DFT results

1. Pd2O3 (palladium(III) oxide) (R-3c): PBE volume 11.7 Å³ per atom
2. K4TiSiP4 (I222): r²SCAN density 2.14 g/cm³, cohesive energy 3.36 eV/atom